Simulation summary

Crystal	Space group	Case	Method	Remark	Result
alpha-Al2O3	R-3c	N on O's site next to a vacancy of O, charge 0, spin 1/2, about C1 symmetry, nucleus: O with 4 Al at 1.86 to 1.99 Å, 1.94 Å from the atom with the most spin, mean of 2 alike	PBEsol on HSE06 geometries	-	isotropic hyperfine parameter a for ¹⁷O -16.5 MHz; anisotropic ¹⁷O hyperfine coupling constant b (A∥ = a + 2b) -4.15 MHz; oxygen-17 quadrupole coupling constant (QCC) 1.81 MHz; atomic spin population (Voronoi partitioning) 0.036 electrons
m-HfO2	-	point defect Hf_i, total magnetic moment 1 μB for q = +3 and 0 μB for q = +2	HISS	the host also self-traps holes; such values missed their lab check	full width at half maximum of the emission band at 0 K for hole capture at charge +2 0.46 eV